Computed values

Crystal; Symmetry; System; Theory; Electronic density of states near the Fermi level (within about 0.4 eV) [states/eV per atom]
Hf3AlN; Cmcm; Cd substituting for Hf (14-fold site), 1 in 18; DFT-r2SCAN; 0.476
ordered Zr0.5Ti1.5VC3; C2/m; -; DFT-PBEsol; 0.351
PdCu4In; F-43m; Zn substituting for Cu, 1 in 16; DFT (LDA); 0.353
Sr5Pb3F; Fmmm; Sb substituting for Pb (9-fold site), 1 in 12; vdW-DF3-opt2; 0.549
ordered W0.75Mo0.25Si2; Cmmm; As at the Si position (next to 1 Mo, 5 Si and 4 W), 1 in 16; DFT-r2SCAN; 0.147
RuPdGaAl; F-43m; Sn substituting for Ga, 1 in 8; DFT-PBEsol; 0.406
NiCoCuS4; Imma; neutral antisite Cu on the Ni sublattice, 28-atom cell; r²SCAN+rVV10; 0.419
TiV5Sn2; P-4m2; -; DFT (LDA); 1.454